DFT results

| crystal | space group | theory | energy separation between the two highest valence bands [eV] |
|---|---|---|---|
| LaO$_4$PrRb$_2$ | P2/m | DFT-r2SCAN | 0.05 |